Cd2SnBr6 (C2/m), sheet, 2 layers / HISS+SOC / calculated minimum vertical band gap: 3.823 eV
InAl3BAs5 (R3m) / TASK (remark: doubtful: the gap is so narrow that the bands may be crossed or inverted) / calculated minimum vertical band gap: 0.070 eV
Cs2RuO2Cl4 (I4/mmm) / HSE06 / calculated minimum vertical band gap: 3.273 eV
(010)-oriented GeSiN2O surface (Cc), 5.6 Å film / LDA / calculated minimum vertical band gap: 2.196 eV